Calculated properties

With transition-state theory on r2SCAN+rVV10, we obtain for the reaction O-H* + WF6 → O-WF5* + HF at a full inhibitor layer of aniline (bound by aniline + OH* → C6H6N* + H2O; 4.5 per nm²), less one molecule per cell, on a-Al₂O₃ (7.2 OH/nm²) (supercell area 1.11 nm², p_gas = 10 Pa) (remark: not checked against measurements; from a constrained structure, not a true saddle; one patch of a glass that a learned potential made; other bonds change too; the slab has a lower form; the true top may be higher; with estimated vibrations) a log10 of the net rate per site in s⁻¹ at 250 °C, for this reaction in the absence of competing ones of -8.9, a log10 of the net rate per site in s⁻¹ at 400 °C, for this reaction in the absence of competing ones of -7.1 and a log10 of the net rate per site in s⁻¹ at 550 °C, for this reaction in the absence of competing ones of -5.9.
With transition-state theory on optB88-vdW//r2SCAN+rVV10, we obtain for the reaction MoCp2H2 → C10H11Mo* + H* (by C-H scission; MoCp2H2 = bis(cyclopentadienyl)dihydridomolybdenum) at a full inhibitor layer of bis(dimethylamino)dimethylsilane (bound by SiMe2(NMe2)2 → SiC4H12N* + C2H6N*; 1.3 per nm²) on bare W(110) surface (supercell area 1.48 nm², p_gas = 10 Pa) (remark: not checked against measurements; an unconfirmed saddle; assumes that the H is carried off; other bonds change too; the inhibitors move aside, over an unknown barrier; the top may be a constrained point on the way into the layer; with estimated vibrations) a log10 of the net rate per site in s⁻¹ at 150 °C, for this reaction in the absence of competing ones of -5.4, a log10 of the net rate per site in s⁻¹ at 250 °C, for this reaction in the absence of competing ones of -4.6 and a log10 of the net rate per site in s⁻¹ at 350 °C, for this reaction in the absence of competing ones of -4.0.
Calculations on the reaction [C5H7O2]* + Hf(NMe2)4 → NMe2* + [C5H7O2]Hf(NMe2)3* (Hf(NMe2)4 = tetrakis(dimethylamido)hafnium) at a full inhibitor layer of acetylacetone (enol) (bound by Hacac + OH* → C5H7O2* + H2O; 2.0 per nm²), less one molecule per cell, on a-TiO₂ (4.1 OH/nm²) (supercell area 1.46 nm², p_gas = 10 Pa) with transition-state theory on HSE06-D3(BJ)//r2SCAN+rVV10 (remark: not checked against measurements; from a constrained structure, not a true saddle; one patch of a glass that a learned potential made; the product can fall back, so it assumes a further step that takes 1 s; with estimated vibrations) yield a log10 of the net rate per site in s⁻¹ at 150 °C, for this reaction in the absence of competing ones of -5.5, a log10 of the net rate per site in s⁻¹ at 250 °C, for this reaction in the absence of competing ones of -6.9 and a log10 of the net rate per site in s⁻¹ at 350 °C, for this reaction in the absence of competing ones of -9.0.
Calculations on the reaction SiMe3(NMe2) → SiMe3* + NMe2* (opening one of the surface's Si-O bonds; SiMe3(NMe2) = (dimethylamino)trimethylsilane) on Si-CH₃-terminated amorphous SiO₂ (4.1 groups per nm²) (supercell area 1.45 nm², p_gas = 10 Pa) with transition-state theory on ωB97M-V//r2SCAN+rVV10 (remark: r2SCAN+rVV10 missed its lab check on sticking probabilities; a higher saddle may lie on the way; an unconfirmed saddle; may include the release of crowding strain; one patch of a glass that a learned potential made; the product can fall back, so it assumes a further step that takes 1 s; the slab may have a lower form; with estimated vibrations) yield a log10 of the net rate per site in s⁻¹ at 150 °C, for this reaction in the absence of competing ones of -24.7, a log10 of the net rate per site in s⁻¹ at 250 °C, for this reaction in the absence of competing ones of -22.9, a log10 of the net rate per site in s⁻¹ at 350 °C, for this reaction in the absence of competing ones of -21.7 and a log10 of the net rate per site in s⁻¹ at 450 °C, for this reaction in the absence of competing ones of -20.7.
With transition-state theory on optB88-vdW//r2SCAN+rVV10, we obtain for the reaction [C5H7O2]* + Ru(EtCp)(dmpd) → dmpd* + [C5H7O2]Ru(EtCp)* (Ru(EtCp)(dmpd) = (2,4-dimethylpentadienyl)(ethylcyclopentadienyl)ruthenium) at a full inhibitor layer of acetylacetone (enol) (bound by Hacac → C5H7O2* + ½ H2; 3.4 per nm²) on bare TiN(100) (1.78 nm² cell, gas at 10 Pa) (remark: not checked against measurements; from a constrained structure, not a true saddle; its electronic state is in doubt; the final products' energy is unknown; with estimated vibrations) a log10 of the net rate per site in s⁻¹ at 150 °C, for this reaction in the absence of competing ones of -70.8, a log10 of the net rate per site in s⁻¹ at 250 °C, for this reaction in the absence of competing ones of -57.5 and a log10 of the net rate per site in s⁻¹ at 350 °C, for this reaction in the absence of competing ones of -48.5.
Calculations on the reaction SiHCl3 → SiHCl2* + Cl* (opening one of the surface's Si-Si bonds) on Si(100)-(2×1), with one Cl on each dimer atom (1.18 nm² cell, gas at 10 Pa) with transition-state theory on HSE06-D3(BJ)//r2SCAN+rVV10 (remark: r2SCAN+rVV10 missed its lab check on sticking probabilities; a higher saddle may lie on the way; an unconfirmed saddle; the product can fall back, so it assumes a further step that takes 1 s; with estimated vibrations) yield a log10 of the net rate per site in s⁻¹ at 150 °C, for this reaction in the absence of competing ones of -36.6, a log10 of the net rate per site in s⁻¹ at 250 °C, for this reaction in the absence of competing ones of -29.9, a log10 of the net rate per site in s⁻¹ at 350 °C, for this reaction in the absence of competing ones of -27.0 and a log10 of the net rate per site in s⁻¹ at 450 °C, for this reaction in the absence of competing ones of -25.1.
With transition-state theory on r2SCAN+rVV10, we obtain for the reaction Hf(MeCp)2Me(OMe) → C14H19HfO* + H* (by C-H scission; Hf(MeCp)2Me(OMe) = methoxo(methyl)bis(methylcyclopentadienyl)hafnium) at a full inhibitor layer of butanal (bound by butanal → C4H7O* + ½ H2; 3.8 per nm²) on bare Ru(0001) (1.57 nm² cell, gas at 10 Pa) (remark: not checked against measurements; a product has no bond to the surface, and might desorb; assumes that the H is carried off; the inhibitors move aside, over an unknown barrier; with estimated vibrations) a log10 of the net rate per site in s⁻¹ at 150 °C, for this reaction in the absence of competing ones of -11.9, a log10 of the net rate per site in s⁻¹ at 250 °C, for this reaction in the absence of competing ones of -10.5 and a log10 of the net rate per site in s⁻¹ at 350 °C, for this reaction in the absence of competing ones of -9.5.
With transition-state theory on r2SCAN+rVV10, we obtain for the reaction [C8H17O3P]H* + RuO4 → [C8H17O3P]ORuO2(OH)* at a full inhibitor layer of octylphosphonic acid (bound by OctPO3H2 + NH2* → PC8H18O3* + NH3; 4.3 per nm²), less one molecule per cell, on amorphous Si3N4 with 4.3 NH2 and 4.3 NH per nm² (1.16 nm² cell, gas at 10 Pa) (remark: not checked against measurements; an unconfirmed saddle; its edge-sharing tetrahedra may be unusually reactive; one patch of a glass that a learned potential made; the reference layer relaxed to a lower form; the slab has a lower form; with estimated vibrations) a log10 of the net rate per site in s⁻¹ at 150 °C, for this reaction in the absence of competing ones of -6.5, a log10 of the net rate per site in s⁻¹ at 250 °C, for this reaction in the absence of competing ones of -5.2 and a log10 of the net rate per site in s⁻¹ at 350 °C, for this reaction in the absence of competing ones of -4.3.
With transition-state theory on rev-vdW-DF2//r2SCAN+rVV10, we obtain for the reaction [C5H7O2]* + Zr(NMe2)4 → NMe2* + [C5H7O2]Zr(NMe2)3* (Zr(NMe2)4 = tetrakis(dimethylamido)zirconium) at a full inhibitor layer of acetylacetone (enol) (bound by Hacac → C5H7O2* + ½ H2; 2.7 per nm²), less one molecule per cell, on bare Cu(111) surface (supercell area 1.48 nm², p_gas = 10 Pa) (remark: not checked against measurements; a product has no bond to the surface, and might desorb; from a constrained structure, not a true saddle; the product can fall back, so it assumes a further step that takes 1 s; with estimated vibrations) a log10 of the net rate per site in s⁻¹ at 150 °C, for this reaction in the absence of competing ones of 3.4, a log10 of the net rate per site in s⁻¹ at 250 °C, for this reaction in the absence of competing ones of -0.5 and a log10 of the net rate per site in s⁻¹ at 350 °C, for this reaction in the absence of competing ones of -3.2.
Calculations on the reaction aniline → NHPh* + H* (by N-H scission) on amorphous MoO3 with 4.1 OH per nm² (a model of molybdenum's native oxide) (1.46 nm² cell, gas at 10 Pa) with transition-state theory on HSE06-D3(BJ)//r2SCAN+rVV10 (remark: r2SCAN+rVV10 missed its lab check on sticking probabilities; a spin crossing wasn't calculated; an electron probably moves on adsorption; its electronic state is in doubt; one patch of a glass that a learned potential made; the adsorbed molecule is an ion; the path was followed in a higher electronic state; the product can fall back, so it assumes a further step that takes 1 s; with estimated vibrations) yield a log10 of the net rate per site in s⁻¹ at 150 °C, for this reaction in the absence of competing ones of -11.4, a log10 of the net rate per site in s⁻¹ at 250 °C, for this reaction in the absence of competing ones of -9.9, a log10 of the net rate per site in s⁻¹ at 350 °C, for this reaction in the absence of competing ones of -10.3 and a log10 of the net rate per site in s⁻¹ at 450 °C, for this reaction in the absence of competing ones of -10.8.
Calculations on the reaction MoCl5 → MoCl4* + Cl* at a full inhibitor layer of bis(dimethylamino)dimethylsilane (bound by SiMe2(NMe2)2 + 2 H* → SiC4H13N* + C2H7N; 2.0 per nm²), less one molecule per cell, on amorphous WO3 with 4.1 OH per nm² (a model of tungsten's native oxide) (1.46 nm² cell, gas at 10 Pa) with transition-state theory on optB88-vdW//r2SCAN+rVV10 (remark: not checked against measurements; an unconfirmed saddle; one patch of a glass that a learned potential made; the product can fall back, so it assumes a further step that takes 1 s; with estimated vibrations) yield a log10 of the net rate per site in s⁻¹ at 250 °C, for this reaction in the absence of competing ones of -5.0, a log10 of the net rate per site in s⁻¹ at 400 °C, for this reaction in the absence of competing ones of -4.1 and a log10 of the net rate per site in s⁻¹ at 550 °C, for this reaction in the absence of competing ones of -5.5.
Calculations on the reaction O-H* + Ru(tmm)(CO)3 → O-Ru(CO)3(tmm·H)* (Ru(tmm)(CO)3 = tricarbonyl(trimethylenemethane)ruthenium) at a full inhibitor layer of bis(dimethylamino)dimethylsilane (bound by SiMe2(NMe2)2 + H* → SiC4H12N* + C2H7N; 1.4 per nm²) on Cu₂O(100) with 5.6 bridging OH/nm² (model of native copper oxide) (supercell area 1.43 nm², p_gas = 10 Pa) with transition-state theory on rev-vdW-DF2//r2SCAN+rVV10 (remark: not checked against measurements; the product can fall back, so it assumes a further step that takes 1 s; with estimated vibrations) yield a log10 of the net rate per site in s⁻¹ at 150 °C, for this reaction in the absence of competing ones of -19.9, a log10 of the net rate per site in s⁻¹ at 250 °C, for this reaction in the absence of competing ones of -18.7 and a log10 of the net rate per site in s⁻¹ at 350 °C, for this reaction in the absence of competing ones of -17.9.
Calculations on the reaction N-H* + SiMe3(NMe2) → N-SiMe3* + HNMe2 (SiMe3(NMe2) = (dimethylamino)trimethylsilane) on aminated monoclinic HfO2(001), with 3.8 bridging NH2 and 3.8 bridging OH per nm² (1.06 nm² cell, gas at 10 Pa) with transition-state theory on ωB97M-V//r2SCAN+rVV10 (remark: r2SCAN+rVV10 missed its lab check on sticking probabilities; a lower path may exist; the slab has a lower form) yield a log10 of the net rate per site in s⁻¹ at 150 °C, for this reaction in the absence of competing ones of -13.1, a log10 of the net rate per site in s⁻¹ at 250 °C, for this reaction in the absence of competing ones of -11.1, a log10 of the net rate per site in s⁻¹ at 350 °C, for this reaction in the absence of competing ones of -9.7 and a log10 of the net rate per site in s⁻¹ at 450 °C, for this reaction in the absence of competing ones of -8.7.
With transition-state theory on rev-vdW-DF2//r2SCAN+rVV10, we obtain for the reaction HfCl4 → HfCl3* + Cl* at a full inhibitor layer of acetylacetone (enol) (bound by Hacac → C5H7O2* + ½ H2; 3.3 per nm²), less one molecule per cell, on bare Mo(110) surface (supercell area 1.54 nm², p_gas = 10 Pa) (remark: not checked against measurements; the product can fall back, so it assumes a further step that takes 1 s; with estimated vibrations) a log10 of the net rate per site in s⁻¹ at 150 °C, for this reaction in the absence of competing ones of 1.2, a log10 of the net rate per site in s⁻¹ at 250 °C, for this reaction in the absence of competing ones of -1.0 and a log10 of the net rate per site in s⁻¹ at 350 °C, for this reaction in the absence of competing ones of -2.9.
With transition-state theory on HSE06-D3(BJ)//r2SCAN+rVV10, we obtain for the reaction N-H* + Si(nPr)(OMe)3 → N-Si(nPr)(OMe)2* + MeOH (Si(nPr)(OMe)3 = trimethoxy(propyl)silane) on AlN(0001) with θ(NH₂) = 0.75 and θ(NH₃) = 0.25 per top-layer Al atom (supercell area 1.00 nm², p_gas = 10 Pa) (remark: r2SCAN+rVV10 missed its lab check on sticking probabilities; a higher saddle may lie on the way; the polar slab has an unscreened field) a log10 of the net rate per site in s⁻¹ at 150 °C, for this reaction in the absence of competing ones of -14.9, a log10 of the net rate per site in s⁻¹ at 250 °C, for this reaction in the absence of competing ones of -12.9, a log10 of the net rate per site in s⁻¹ at 350 °C, for this reaction in the absence of competing ones of -11.6 and a log10 of the net rate per site in s⁻¹ at 450 °C, for this reaction in the absence of competing ones of -10.6.
Calculations on the reaction O-H* + MoO2Cl2 → O-MoO2Cl* + HCl at a full inhibitor layer of butanethiol (bound by BuSH + OH* → C4H9S* + H2O; 3.0 per nm²), less one molecule per cell, on hydroxylated m-ZrO₂(1̄11), bridging OH coverage 4.5 nm⁻² (supercell area 1.33 nm², p_gas = 10 Pa) with transition-state theory on rev-vdW-DF2//r2SCAN+rVV10 (remark: not checked against measurements; from a constrained structure, not a true saddle; the products lie above the transition state; the separated products may be too high; with estimated vibrations) yield a log10 of the net rate per site in s⁻¹ at 250 °C, for this reaction in the absence of competing ones of 0.9, a log10 of the net rate per site in s⁻¹ at 400 °C, for this reaction in the absence of competing ones of 3.3 and a log10 of the net rate per site in s⁻¹ at 550 °C, for this reaction in the absence of competing ones of 2.7.